Crystal  Theory  Remark  Eth (thermochemical, 0 K) [eV]
process e⁻ + Ru(CO)2(PF3) → Ru(CO)(PF3)⁻ + CO (DEA, gas phase)  ωB97M-V//ωB97X-D3(BJ)  not checked against measurements  -0.01
gas-phase ion-pair formation e⁻ + Ta(O)H(OiPr)2 → TaH(OiPr)2⁺ + O⁻ + e⁻  PBE0-D3(BJ)//ωB97X-D3(BJ)  not checked against measurements  12.76
the gas-phase dissociative ionization e⁻ + TiEtCl3 → TiCl3⁺ + C2H5 + 2 e⁻  r2SCAN-D4//ωB97X-D3(BJ)  not checked against measurements  10.83
gas-phase dissociative electron attachment e⁻ + SbH(NHMe)2 → SbH(NHMe)⁻ + NHMe  r2SCAN-D4//ωB97X-D3(BJ)  not checked against measurements  1.19
gas-phase dissociative ionization e⁻ + GeCl3(NEtMe) → GeCl2(NEtMe)⁺ + Cl + 2 e⁻  B2GP-PLYP-D3(BJ)//ωB97X-D3(BJ)  not checked against measurements  10.97
gas-phase dissociative electron attachment e⁻ + HfEtCl → HfEt + Cl⁻  B2GP-PLYP-D3(BJ)//ωB97X-D3(BJ)  not checked against measurements; the spin-orbit correction may lower a closed shell slightly too much  1.79
gas-phase dissociative electron attachment e⁻ + InMeF2 → InMeF + F⁻  r2SCAN-D4//ωB97X-D3(BJ)  not checked against measurements  1.41
the gas-phase dissociative electron attachment e⁻ + BOCl2 → BCl2 + O⁻  ωB97M-V//ωB97X-D3(BJ)  not checked against measurements  4.44